compound, symmetry, case, method, remark, result
FeB-type zirconium monosilicide(210) slab, -, -, DFT (r2SCAN), -, WF 4.13 eV
Zr4Ta2C5, C2/m, -, DFT-PBEsol, -, volumetric mass density 9.04 g/cm^3; decomposition energy (negative if stable) -15 meV/atom; N(EF) 0.27 per eV per atom
Cu₂OsHf₃(101̄2) slab, P3̄m1, -, DFT (r2SCAN), -, γ_surf 2.00 J/m^2
Hf₁₅NiO₃₂, P1, -, DFT (r2SCAN), -, bulk modulus 209 GPa
Gd₂CN₃I, Cmmm, -, DFT (r2SCAN), -, bulk modulus 86 GPa
Sn₂Cu₂Ba, P4/nmm, -, DFT (r2SCAN), -, elongation ratio of the Wulff shape 1.02; equilibrium crystal shape (ECS) flatness 1; relative area of the most exposed facet family in the Wulff construction 24 %; weighted surface energy γ̄ (Wulff shape) 0.74 J/m^2; 5 nm particle formation energy -0.218 eV/atom; degree of sphericity of the equilibrium crystal habit 0.97
AsS₂, C2/m, -, optB86b-vdW, -, net spin moment 0.00 μ_B/atom
Bi₂₅O₃₈, P1, -, DFT (r2SCAN), -, enthalpy of formation -1.25 eV/atom
barium cyanamide (BaCN₂), I4/mcm, -, "an estimate of Ce³⁺'s light (r2SCAN+U ΔSCF and a learned potential's force constants, scaled to measurement)", -, estimated photon energy of 5d → 4f emission from trivalent cerium 2.37 eV
layered perovskite VSr₂O₄, -, "u: 4.7, j: 0.48, bands: r2scan, kelvin: 600", "r2SCAN+DMFT on the frontier bands at 600 K with U = 4.7 eV and J = 0.48 eV, paramagnetic", -, "long-time local moment mz (frontier-band DMFT, PM phase) 1 Bohr magnetons"
beta-NaFeO2-type magnesium silicon nitride, -, -, r2SCAN+rVV10, -, volume per atom 10.5 Å³ per atom
InPu₃N, Pm3̄m, -, DFT (r2SCAN), -, volume per atom 23.2 Å³ per atom
CuBi₈Si₇O₂₈, P1, -, DFT (r2SCAN), the magnetic order is undecided, largest site-resolved magnetic moment 0.94 Bohr magnetons; net magnetization 0.06 T; energy gain of the FM state over the most stable alternative spin configuration 0.0 meV per magnetic atom
GdB, R3̄m, -, r2SCAN+rVV10, -, net spin moment 3.94 μ_B/atom
La₃B₂N₄(100) slab, Immm, -, r2SCAN+rVV10, -, WF 3.11 eV
PrAu2In, Fm-3m, (211) surface, DFT (r2SCAN), -, γ_surf 0.98 J/m^2
TbTi4N6, Cmcm, -, DFT-PBEsol, -, bulk modulus 241 GPa
Sc5Ge3, P63/mcm, -, DFT-PBEsol, -, calculated VBM–CBM gap 0.00 eV
As₂Se₆S(001) slab, C2/m, -, r2SCAN+D4, perhaps lowered by a distortion, γ_surf 0.24 J/m^2
SnBa₃O₅, I4/mcm, -, hybrid DFT (HSE06), -, calculated VBM–CBM gap 2.89 eV
Ga₃Nd(101̄1) slab, P6₃/mmc, -, DFT (r2SCAN), -, WF 4.06 eV
In2AlN3, Cmc21, -, DFT (r2SCAN), -, enthalpy of formation -0.57 eV/atom
AlSbB₂O₆, C2, -, hybrid DFT (HSE06), -, calculated lowest direct bandgap 5.94 eV; calculated band gap including spin-orbit coupling 5.55 eV; volumetric mass density 3.25 g/cm^3; decomposition energy (negative if stable) 10 meV/atom
AgBa₃N(112̄0) slab, P6₃/mmc, -, DFT (r2SCAN), -, γ_surf 0.31 J/m^2